Calculated properties

Fe2Sr3O5 (No. 71) by r2SCAN+U -> hole effective mass along the b axis 0.70 m0, mh* (∥ c) 7.5 m0
UIn2Br6 (No. 14) by r2SCAN+U -> 5s orbital population per In atom (occupied states) 2.0, mean energy of the filled indium 5s states measured from the valence band edge -1.99 eV, 5p orbital population per In atom (occupied states) 0.8, 6d orbital population per U atom (occupied states) 2.2, 5f orbital population per U atom (occupied states) 2.8, mean energy of the filled uranium 5f states measured from the valence band edge -0.80 eV